low-density a-InGaZnO4 (5.53 g/cm³) with interstitial O, at a site where it rests at charge 0 as a peroxide ion, with O bonded to Zn at 2.06 Å, Ga at 2.23 Å, In at 2.43 Å, and O bonded to Zn at 2.03 Å, In at 2.19 Å by HSE06 (remark: a learned potential made the glass; not checked against measurements, and a related check on crystals missed; a single hole may be bound too weakly; one site in one model) => effective correlation energy U -0.02 eV